Simulation summary

Compound, Symmetry, Case, Theory, Result
Ag2 O4 Si1 Zn1, Pc, -, DFT-r2SCAN, conduction-band effective mass 0.35 m₀
Al1 Sr2 Zn1, Amm2, (0 0 1) slab, DFT-r2SCAN, r2SCAN energy change on adsorption of N2 without dissociation -1.60 eV
As1 Cu1 Ge1 S1, R3m, -, HSE06+D3, theoretical minimum direct band gap 0.54 eV; theoretical SOC-corrected band gap 0.53 eV; mass density 5.19 g/cm^3; E_compound − E_competing phases -23 meV/atom
F1 Lu1 O3 Se1, P-1, no spin, DFT-r2SCAN, theoretical energy gap 4.58 eV